DFT results

When a surface Ru atom (bonded to 9 Ru, and to O of the adsorbate; 0.1 Å above the adsorbate-free surface's top heavy atom; one of 3 alike) beside adsorbed atomic O on adsorbate-free Ru (0001) facet (adsorption density 0.99 nm⁻²) is calculated with r2SCAN ΔSCF on r2SCAN+rVV10 geometries, the core-level Ru 3d5/2 binding energy (from the Fermi level, calibrated to one measured line) is 279.98 eV, the core-level Ru 3d5/2 binding-energy shift (relative to the substrate's own line) is -0.01 eV, the initial-state part of the Ru 3d5/2 shift (relative to the substrate's own line) is 0.07 eV and the final-state (screening) part of the Ru 3d5/2 shift (relative to the substrate's own line) is -0.08 eV.